DFT results

compound  symmetry  system  method  remark  result
PtPbSbO6  P312  -  MACE-MPA-0 (machine-learned potential)  -  cell volume per atom 14.8 Å³ per atom
RaAlInTe4  I222  +2.4% strain along [100], no Poisson relaxation  DFT (PBEsol)  without LO-TO splitting  ω_max(Γ) 298 cm-1
Ir7Sn  Fm-3m  -  DFT (PBEsol)  -  bulk resistivity at room temperature 9.4 micro-ohm cm
BaSrAu2  P4/mmm  -  hybrid DFT (HSE06)  -  lowest zone-center optical phonon frequency (negative if imaginary) 49.64 cm-1